When an O atom (bonded to 1 In, 1 Ga and 1 Zn; 2.43 Å from the defect) at an O vacancy (charge 0; the missing O was bonded to 1 In and 2 Ga; nearest metals Ga at 1.6 Å, Ga at 1.6 Å, In at 2.7 Å, Ga at 3.2 Å and Zn at 3.3 Å) in amorphous multicomponent oxide with In, Ga and Zn cations in a mole ratio of 2:1:2 is calculated with HSE06 on r2SCAN geometries (remark: such values missed their lab check; a learned potential made the glass), the quadrupole coupling C_Q of ¹⁷O is 4.16 MHz.
We ran r²SCAN on Pca2_1 HfO2:Zr (75% of cation sites) with the dopants placed in successive adjacent cation planes perpendicular to the polar phase's c axis (stress-free, Zr24Hf8O64 cell, uniform polarization reversal with the polar and spacer layers swapping roles) (remark: not checked against measurements) and found that its energy of the reversed state relative to the start, with the dopants left in place is 0.0 meV per formula unit and its spontaneous polarization (half the charge switched along c) is 51.8 μC/cm².
When the dissociation step *Si(CH3)3 → *Si(CH3)2 + *CH3 on the (0001) facet of Ru is calculated with harmonic transition-state theory on rev-vdW-DF2 (remark: this method missed its lab check on barriers), the log10 of the forward rate constant in s⁻¹ (200 °C) is 10.9, the log10 of the forward rate constant in s⁻¹ (300 °C) is 11.2, the log10 of the forward rate constant in s⁻¹ (400 °C) is 11.4 and the log10 of the backward rate constant in s⁻¹ (300 °C, per site at unit coverages) is 5.9.
We ran transition-state theory with Eckart tunneling on r2SCAN-D4//ωB97X-D3(BJ) on the gas-phase silylation MoOCl4 + Si2Cl6 → MoO(SiCl3)Cl3 + SiCl4 (remark: not checked against measurements) and found that its log10 of the rate constant in cm³ molecule⁻¹ s⁻¹ (100 °C, high-pressure limit) is -42.6, its log10 of the rate constant in cm³ molecule⁻¹ s⁻¹ (200 °C, high-pressure limit) is -36.9, its log10 of the rate constant in cm³ molecule⁻¹ s⁻¹ (300 °C, high-pressure limit) is -33.2 and its log10 of the rate constant in cm³ molecule⁻¹ s⁻¹ (400 °C, high-pressure limit) is -30.5.
We ran LAK on r2SCAN geometries on an O atom (bonded to 2 In and 2 Zn; 3.24 Å from the defect) at interstitial H (charge +1; as a hydroxyl; nearest metals Ga at 2.5 Å, Zn at 2.7 Å, Zn at 2.7 Å, In at 2.8 Å and Zn at 2.8 Å) in amorphous InGaZnO4 (cooled at 3 K/ps) (remark: such values missed their lab check; a learned potential made the glass; the sign means little, as η is near 1) and found that its quadrupole coupling C_Q of ¹⁷O is -1.18 MHz.
When an O vacancy near the interface of HfO2/SiO2 on Si(001) (2.1 Å into the amorphous SiO2 from interface 2, the first interface of SiO2 with HfO2, at a site bonded to 2 Si) is calculated with HSE (remark: one site in one model; a metastable level; includes a wider rearrangement of the stack; not converged with the cell's size; this method missed its lab check), the transition level above valence band of Si (+2/+1) is 0.29 eV, the transition level below conduction band of Si (+2/+1) is 0.84 eV, the transition level above valence band of amorphous SiO2 (+2/+1) is 3.94 eV, the transition level below conduction band of amorphous SiO2 (+2/+1) is 3.53 eV, the transition level above valence band of amorphous HfO2 (+2/+1) is 3.48 eV and the transition level below conduction band of amorphous HfO2 (+2/+1) is 2.07 eV.
We ran r²SCAN on O on Si's site in diamond cubic Si (Fd-3m) (charge -1, 1 unpaired electron, O relaxed off the site, like an interstitial beside a vacancy) and found that its distance from O to Si (the 2 nearest Si among the neighbors of O and of its starting site) is 1.68 Å, its stretching force constant between O and Si (the 2 nearest Si among the neighbors of O and of its starting site) is 17.7 eV/Å², its distance from O to Si (the 3rd to 4th nearest Si among the neighbors of O and of its starting site) is 3.05 Å and its stretching force constant between O and Si (the 3rd to 4th nearest Si among the neighbors of O and of its starting site) is 0.8 eV/Å².
When an O atom (bonded to 1 In, 1 Ga and 1 Zn; 3.68 Å from the defect) at interstitial H (charge +1; as a hydroxyl; nearest metals Zn at 2.3 Å, Ga at 2.5 Å, Zn at 2.5 Å, In at 2.6 Å and Zn at 2.9 Å) in amorphous multicomponent oxide with In, Ga and Zn cations in a mole ratio of 1:1:4 is calculated with r²SCAN (remark: not checked against measurements; a learned potential made the glass; includes a lasting rearrangement of the glass; without the cell's charged background, about 0.2 eV higher per unit of positive charge; with the core hole its sign may differ), the initial-state O 1s binding-energy shift (relative to its element's mean in the defect-free film) is -0.31 eV and the initial-state O 1s binding-energy shift (relative to the same atom without the defect) is 0.04 eV.
We ran ωB97M-V/SMD//B3LYP-D4 on the first transition state in the aqueous oxidation of the Si-Si bond of Si(OSiH3)(SiH3)(OH)-SiH3 (a cluster model of silicon with oxygen) by HO2⁻ (3 further explicit waters, etchant at 1 mol/L, multistep oxidation; at this point: Si-O forms) and found that its Si-Si Wiberg bond order (bond to the leaving group) is 0.91, its intrinsic atomic orbital charge on the central Si is 1.09 e, its intrinsic atomic orbital charge on the leaving Si is 0.30 e and its Si-O Wiberg bond order (forming bond) is 0.21.
When the bond scission of adsorbed SiBr3N(CH3)2 that gives N(CH3)2* and SiBr3* on Si-terminated MoSi2(112) with the tetragonal crystal structure is calculated with rev-vdW-DF2 (remark: this method missed its lab check; only an estimate, as no saddle converged), the activation barrier from the adsorbed reactant is 0.89 eV and the energy of the transition state relative to the gas-phase reactant is -0.14 eV.
We ran r²SCAN on an O vacancy holding two H (charge +2) in amorphous multicomponent oxide with In, Ga and Zn cations in a mole ratio of 1:3:2 (remark: not checked against measurements; a learned potential made the glass; without the cell's charged background, about 0.2 eV higher per unit of positive charge; with the core hole its sign may differ; some sites include a lasting rearrangement of the glass) and found that its initial-state O 1s binding-energy shift (averaged over the O other than a hydroxyl's within 4 Å of the defect, relative to the same atoms without it, mean over 6 sites) is 0.23 eV, its initial-state O 1s binding-energy shift (averaged over the O other than a hydroxyl's within 4 Å of the defect, relative to the same atoms without it, lowest of 6 sites) is 0.11 eV and its initial-state O 1s binding-energy shift (averaged over the O other than a hydroxyl's within 4 Å of the defect, relative to the same atoms without it, highest of 6 sites) is 0.34 eV.
We ran r2SCAN+rVV10 on rescaled PBEsol geometries on the (3 3 -1) free surface of RuAl (Pm-3m) (unreconstructed, vicinal to (110), second lowest-energy edge termination in PBEsol at midway chemical potentials, whose least coordinated atom is Ru with 7 neighbours, with 0.5 fewer Al atoms per period than the crystal and its terraces would have) (remark: not checked against measurements; run without spin, though a magnetic state lies lower) and found that its work function is 4.84 eV.
We ran PBEsol (partly with r2SCAN force constants) + T-matrix and Boltzmann transport on H on As's site in zinc-blende InAs (F-43m) (charge +2, H relaxed off the site, like an interstitial beside a vacancy, no free-carrier scattering) (remark: the same calculation in r2SCAN missed its lab check on dopants that give free carriers; the defect's scattering is probably a little low; the host's gap nearly or wholly closes in this functional) and found that its lattice thermal conductivity at 300 K (1e17 defects/cm³) is 20.7 W/(m K), its lattice thermal conductivity at 300 K (1e18 defects/cm³) is 19.6 W/(m K), its lattice thermal conductivity at 300 K (1e19 defects/cm³) is 14.7 W/(m K), its lattice thermal conductivity at 300 K (1e20 defects/cm³) is 7.35 W/(m K) and its lattice thermal conductivity at 300 K (1e21 defects/cm³) is 2.85 W/(m K).
We ran RPBE//rev-vdW-DF2 on surface-bound Al(C2H5)F2 on aluminum-terminated Al3Ti(110) (remark: the same calculation in rev-vdW-DF2 missed its lab check on binding energies) and found that its harmonic free energy of adsorption at 10 Pa (200 °C) is 0.23 eV, its harmonic free energy of adsorption at 10 Pa (300 °C) is 0.51 eV and its harmonic free energy of adsorption at 10 Pa (400 °C) is 0.79 eV.
When Ti(NH3)Cl2 adsorbed on N/Ti-terminated TiN(100) is calculated with rev-vdW-DF2 (remark: this method missed its lab check), the formation energy (against Ti(s), HCl(g), NH3(g) and H2(g)) is -4.69 eV.
We ran HSE on the Pt_Mo defect in 2H-MoS2 (P63/mmc) and found that its distance from the Pt atom to its nearest neighbour, S (charge 0) is 2.30 Å, its displacement of the Pt atom from the lattice site (charge 0) is 0.57 Å, its distance from the Pt atom to its nearest neighbour, S (charge -1) is 2.30 Å, its displacement of the Pt atom from the lattice site (charge -1) is 0.62 Å, its distance from the Pt atom to its nearest neighbour, S (charge -2) is 2.30 Å and its displacement of the Pt atom from the lattice site (charge -2) is 0.66 Å.
We ran RPBE//rev-vdW-DF2 on SiI2OC(CH3)(CHC(CH3)(O))_ads → acac_ads + SiI2_ads on PtSi(011) (Si termination, b < a < c) (acac: acetylacetonate) (remark: not checked against measurements) and found that its reaction energy (each species adsorbed separately) is 0.43 eV.
We ran scalar-relativistic LDA on an isolated neutral B–B atom pair (lowest electronic state found, relative to the separate atoms) (remark: not checked against measurements) and found that its interaction energy (1.2 Å apart) is -1.155 eV and its interaction energy (1.3 Å apart) is -2.840 eV.
We ran PBE0-D3(BJ) on gaseous NbCl4(NHMe) and found that its shortest Nb-Cl distance (centre to ligand) is 2.290 Å, its longest Nb-Cl distance (centre to ligand) is 2.331 Å, its Nb-N distance (centre to ligand) is 1.928 Å, its intrinsic atomic orbital charge on the central Nb is 1.37 e and its Bader charge on the central Nb is 2.47 e.
When Cl_i defect in amorphous In-Ga-Zn oxide, cation ratio In:Ga:Zn = 1:4:1 (at a site where it rests at charge -1 as a chloride ion, with Cl bonded to Ga at 2.40 Å, In at 2.63 Å, In at 2.91 Å, Fermi level at the conduction band minimum, against ½Cl2) is calculated with HISS (remark: a learned potential made the glass; not checked against measurements; one site in one model), the formation energy (charge -1) is -1.37 eV.
We ran r2SCAN on r2SCAN+rVV10 geometries on a surface Ti atom (bonded to 5 O, and to O of the adsorbate; 0.7 Å below the adsorbate-free surface's top heavy atom) beside intact adsorbed HCOOH on pristine (101) facet of anatase TiO2 (coverage 0.86 per nm²) and found that its Bader charge of Ti (ground state) is 2.32 e and its Bader charge of Ti (with the core hole, counting its charge) is 2.12 e.
We ran transition-state theory on rev-vdW-DF2//r2SCAN+rVV10 (no better than guessing on published processes) on the initial uptake of trichloro(cyclopentadienyl)hafnium after the inhibitor bis(dimethylamino)dimethylsilane (100 Pa; a layer with a one-molecule gap in each cell wherever it stays) on bare Cu(111) surface relative to amorphous SiO2 with 4.1 OH nm⁻² (precursor at 10 Pa) (remark: this method missed its lab check on sticking probabilities; first steps on ideal surfaces, not a film's selectivity; one patch of a glass that a learned potential made; the limits are for a further step that takes 1 s or no time; the slab has a lower form; this approach missed its lab check on selectivity; uptake on SiO2 may be too high) and found that its lower limit of log10 of the uptake rate on Cu(111) over that on SiO2 (150 °C) is -3.2, its lower limit of log10 of the uptake rate on Cu(111) over that on SiO2 (250 °C) is -4.9, its upper limit of log10 of the uptake rate on Cu(111) over that on SiO2 (150 °C) is 6.3 and its upper limit of log10 of the uptake rate on Cu(111) over that on SiO2 (250 °C) is 5.6.
We ran PBE0-D3(BJ)//ωB97X-D3(BJ) on the removal of one oxygen atom from an isolated SeO2Br molecule to leave SeOBr (remark: not checked against measurements) and found that its bond dissociation energy at 0 K is 2.43 eV.
When Ni substituting for Al at the asymmetric 52.2° grain boundary (3 -4 0)/(2 -11 10) (Σ75) in CsCl-type NiAl (lowest arrangement found, 6.5 antisite atoms per nm²) is calculated with GGA-PBEsol (remark: not checked against measurements; a lower structure may exist; may depend on the cell's size), the segregation energy from a substitutional site in bulk NiAl (negative if bound) (mean per antisite atom) is -0.47 eV.
We ran PBEsol on rescaled r2SCAN geometries on an added chlorine atom in amorphous Ti35Si22N43 (mean over cells, most stable site half filled in equilibrium with ideal Cl2 gas) (remark: not checked against measurements; a most stable site has a host atom moved to another place, and a lower one may have been missed; the glass itself settled at a site, which makes this unsure; a learned potential made the glass) and found that its log10 of the gas pressure in bar (25 °C) is -41.5, its log10 of the gas pressure in bar (100 °C) is -31.4 and its log10 of the gas pressure in bar (400 °C) is -13.5.
When the gas-phase reaction GaH2(OiPr) → GaH(OiPr) + H is calculated with PBE0-D3(BJ), the Ga-H distance to the leaving ligand in the reactant is 1.550 Å, the total Wiberg-Mayer bond order to the leaving ligand is 0.91, the relaxed force constant of the bond that breaks is 230 N/m, the Bader charge on the leaving ligand in the reactant is -0.38 e and the electronic dissociation energy to unrelaxed fragments is 336 kJ/mol.
When F on O's site in amorphous Ga-Zn oxide (Ga:Zn = 5:1) (charge +1, as a fluoride ion, with F bonded to Ga at 1.93 Å, Ga at 2.17 Å, Ga at 2.20 Å) is calculated with r²SCAN (remark: a learned potential made the glass), the highest harmonic wavenumber of the defect's atoms, with the host held is 399 cm-1 and the Bader charge of that F is -0.79 e.
When a C atom (bonded to 3 H and C; C-C 1.50 Å) of intact adsorbed acetone on clean Mo(110) surface (coverage 0.89 per nm²) is calculated with PBEsol ΔSCF on r2SCAN+rVV10 geometries (remark: not checked against measurements), the core-level C 1s binding-energy shift (relative to C bonded to 3 H and C in gaseous acetone, after adding the adsorbate-free surface's work function) is -1.75 eV.
When P on O's site in alpha-Al2O3 (R-3c) (net spin 0 μB at charge +3 and 1 μB at charge +2, in a metastable form at charge +3) is calculated with DD-r2SCAN (remark: it has rearranged away from the named sites; one charge is never the lowest (negative U); such barriers missed their lab check, and real ones can be far lower), the Marcus capture barrier (electron capture at charge +3) is 0.92 eV, the classical capture barrier from the configuration-coordinate curves (hole capture at charge +2) is 0.61 eV and the Marcus capture barrier (hole capture at charge +2) is 0.21 eV.
When an O atom (bonded to 1 In and 2 Ga; 3.28 Å from the defect) at an O vacancy (charge +2; the missing O was bonded to 2 In and 1 Ga; nearest metals In at 2.1 Å, In at 2.7 Å, Ga at 3.0 Å, Ga at 3.1 Å and Ga at 3.2 Å) in amorphous InGaO_x (In/Ga = 1/1) is calculated with r²SCAN (remark: such values missed their lab check; a learned potential made the glass; includes a lasting rearrangement of the glass), the quadrupole coupling C_Q of ¹⁷O is 6.25 MHz and the field-gradient asymmetry η is 0.30.
When the gas-phase dissociation SiH2(OtBu) → SiH(OtBu) + H is calculated with PBE0-D3(BJ)//ωB97X-D3(BJ) (remark: not checked against measurements), the bond dissociation energy at 0 K is 2.41 eV.
When the gas-phase reaction CH2Cl2 → CH2Cl + Cl is calculated with ωB97M-V//PBE0-D3(BJ), the bond dissociation enthalpy at 298 K is 331.8 kJ/mol, the Gibbs energy of reaction at 298 K and 1 bar is 290 kJ/mol, the Gibbs energy of reaction at 500 K and 1 bar is 260 kJ/mol and the Gibbs energy of reaction at 700 K and 1 bar is 230 kJ/mol.